Calculated properties

crystal	system	theory	remark	result
partially F-terminated AlN(0001) (three F to every four top Al atoms)	C atom (bonded to 3 H and C) of intact adsorbed EtOH, surface concentration Γ = 1.00 nm⁻²	r2SCAN ΔSCF on r2SCAN+rVV10 geometries	not checked against measurements; the slab has an unscreened polarization field; a bond of the surface opens	C 1s CLS vs. C bonded to 3 H and C in gas-phase ethanol -0.02 eV; initial-state part of the C 1s shift (relative to C bonded to 3 H and C in gaseous EtOH) 0.93 eV; final-state (screening) part of the C 1s shift (relative to C bonded to 3 H and C in gaseous EtOH) -0.95 eV
HfO2 (amorphous, 6.7 surface F per nm²)	C atom (bonded to 3 H and N; one of 2 alike) of intact adsorbed HNMe2, surface concentration Γ = 0.84 nm⁻²	PBEsol ΔSCF on r2SCAN+rVV10 geometries	not checked against measurements; one small patch, and a learned potential made the glass; the surface is metastable, as it has a lower form; a bond of the surface opens	core-level C 1s binding-energy shift relative to C bonded to 3 H and N in gaseous HNMe2 0.07 eV
clean Ru(0001)	C atom (bonded to 3 H and C; one of 2 alike) of intact adsorbed HNEt2, surface concentration Γ = 0.99 nm⁻²	PBEsol ΔSCF on r2SCAN+rVV10 geometries	not checked against measurements	core-level C 1s binding-energy shift (relative to C bonded to 3 H and C in gaseous HNEt2, after adding the adsorbate-free surface's work function) -0.81 eV
hydroxylated α-Al2O3(0001), with 15.3 bridging OH per nm²	C atom (in C3NiO3; bonded to O and Ni; one of 3 alike) of the adsorbed product of the step Ni(CO)4 → Ni(CO)3* + CO, coverage 0.73 per nm²	HSE06 ΔSCF on r2SCAN+rVV10 geometries	not checked against measurements; the product may have lower forms; less sure, as electrons probably drifted into a level that the hole pulls down	binding-energy shift ΔEb of the C 1s photoemission peak, taking C attached to both O and Ni in gas-phase Ni(CO)4 as zero -2.12 eV
structurally distorted (100)-oriented cubic TaN with a bare surface	C atom (bonded to N and 5 Ta of the surface) of reacted CF (split into C (on N and Ta) and F (on Ta)), surface concentration Γ = 0.65 nm⁻²	RPBE ΔSCF on r2SCAN+rVV10 geometries	not checked against measurements; the thin slab distorts; the surface is metastable, as it has a lower form; the slab is probably too thin, so it may be 0.4 eV off; other products may be lower	shift in C 1s core ionisation energy (binding energy plus adsorbate-free surface work function) relative to carbon attached to 4 H in CH4 gas -3.45 eV
Si(100)-(2×1) with the dangling bond of every dimer atom saturated by one F	C atom (in C4F5; bonded to 2 F and C; C-F 1.30 to 1.31 Å, C-C 1.34 Å) of reacted hexafluorobutadiene (split into C4F5 (on Si) and F (on Si)), surface concentration Γ = 0.85 nm⁻²	r2SCAN ΔSCF on r2SCAN+rVV10 geometries	not checked against measurements; other products may be lower; less sure, as electrons probably drifted into a level that the hole pulls down	C 1s binding energy minus that of C bonded to 2 F and C in gaseous C4F6 -0.87 eV; C 1s final-state shift vs. C with 2 F and one C as nearest neighbors in C4F6 vapor -2.03 eV
α-cristobalite SiO2(101) slab with single (Q3) silanols at a coverage of 4.9 nm⁻²	C atom (in C9H17N2O3Zr; bonded to H, O and 2 C; one of 2 alike) of the adsorbed product of the step O-Zr(C5H5)(NMe2)2* + O3 → O-Zr(NMe2)2(C5H5O3)* (earlier: ZrCp(NMe2)3 binds at O-H and loses NMe2 as HNMe2), surface concentration Γ = 0.61 nm⁻²	PBEsol ΔSCF on r2SCAN+rVV10 geometries	not checked against measurements; the product may have lower forms	C 1s core-level shift (CLS) vs. C bonded to H, 2 C and Zr in gas-phase ZrCp(NMe2)3 2.45 eV
gaseous tert-butanethiol (tBuSH)	C atom (bonded to 3 H and C; one of 3 alike), molecule in vacuo	CCSD(T) with a fixed core hole on r2SCAN+rVV10 geometries	-	C 1s core-level shift with respect to C bound to 4 H atoms in gaseous CH4 -0.22 eV